F3 Hg1 Ni1 (space group Pm-3m, No. 221) (spins alternating (111) planes) was studied in DFT (PBEsol), where its density ρ equals 8.320 g/cm3 and its mean NN distance equals 2.156 Å.
Within DFT (PBE), Ge1 O6 Si1 W1 (space group P2, No. 3) is found to have a density ρ of 3.738 g/cm3, a mean NN distance of 1.698 Å, an a of 5.463 Å, a cell length b of 5.493 Å, a unit-cell edge length c of 5.791 Å and an angle β between the conventional lattice vectors a and c of 103.4 deg.
ordered Ta0.8Nb0.2C (space group P-6m2, No. 187) was studied in DFT (PBEsol), where its density ρ equals 12.86 g/cm3, its mean NN distance equals 2.254 Å, its a equals 3.025 Å, its unit-cell edge length c equals 14.29 Å and its mean bond length between the C site and its 6 nearest neighbours equals 2.256 Å.
BaPb3Al2Bi2O12 (space group I4mm) was studied in r2SCAN meta-GGA, where its density ρ equals 8.914 g/cm3, its mean NN distance equals 2.121 Å, its a equals 5.732 Å, its unit-cell edge length c equals 16.13 Å and its mean bond length between the Bi site and its 6 nearest neighbours equals 2.067 Å.
Within DFT (PBEsol), Cl1 K3 Mo2 O7 (space group P63/mmc, No. 194) is found to have a density ρ of 3.213 g/cm3, a mean NN distance of 2.120 Å, an a of 5.931 Å, a unit-cell edge length c of 15.49 Å and a mean bond length between the Cl site and its 26 nearest neighbours of 3.714 Å.
AgSb2GaSe5 (space group P3m1) was studied in PBE+D3(BJ), where its density ρ equals 6.467 g/cm3, its mean NN distance equals 2.743 Å, its a equals 3.949 Å, its unit-cell edge length c equals 15.52 Å and its mean bond length between the Ag site and its 6 nearest neighbours equals 2.775 Å.
In experiments on Ge (Fd-3m), the density is 5.323 g/cm³ (diamond cubic, 293 K) and a = 5.65 Å (diamond, 290 K). Within rev-vdW-DF2, diamond-cubic Ge (space group Fd-3m) is found to have a density ρ of 5.143 g/cm3, a mean NN distance of 2.479 Å, an a of 5.725 Å and a mean bond length between the Ge site and its 3 nearest neighbours of 2.479 Å.
Within DFT (PBEsol), Ba1 O3 Sr2 (space group P-3m1, No. 164) (P3m1 order with 17% unlike pairs) is found to have a density ρ of 5.509 g/cm3, a mean NN distance of 2.618 Å, an a of 3.707 Å and a unit-cell edge length c of 18.27 Å.
Within PBE+D3(BJ), Ag1 Au1 Cl2 O8 (space group R3m, No. 160) is found to have a density ρ of 3.268 g/cm3, a mean NN distance of 1.603 Å, an a of 6.093 Å, a unit-cell edge length c of 23.88 Å and a mean bond length between the Cl site and its 4 nearest neighbours of 1.468 Å.
As measured, AlP (cubic, F-43m) has a density of 2.4 g/cm³ (300 K). Within DFT (PBEsol), NiAs-type aluminum phosphide is found to have a density ρ of 3.021 g/cm3, a mean NN distance of 2.516 Å, an a of 3.572 Å, a unit-cell edge length c of 5.764 Å and a minimum Al–neighbor distance d_min of 2.516 Å.
Ag2 F6 V1 (space group P-3m1, No. 164) was studied in PBE+D3(BJ), where its density ρ equals 3.674 g/cm3, its mean NN distance equals 1.946 Å, its a equals 6.515 Å, its unit-cell edge length c equals 4.680 Å and its mean bond length between the Ag site and its 3 nearest neighbours equals 2.229 Å.
Within DFT (PBE), CsLiNb2O6 (space group R3m) is found to have a density ρ of 4.913 g/cm3, a mean NN distance of 1.986 Å, an a of 5.790 Å, a unit-cell edge length c of 14.73 Å and a mean bond length between the Cs site and its 12 nearest neighbours of 2.941 Å.